* (1 1 0) L21 Co2TiGe surface, Co2TiGe-terminated, with Co2TiGe beneath: r2SCAN meta-GGA outer atoms move out from slab middle (Co) -0.12 Å, outer atoms move out from slab middle (Ti) 0.02 Å, outer atoms move out from slab middle (Ge) 0.06 Å
* ZnInGaO4 (Cmcm), (010) surface, ending in half a plane of In2O4 over ZnGa: r2SCAN meta-GGA outer atoms move out from slab middle (In) -0.89 Å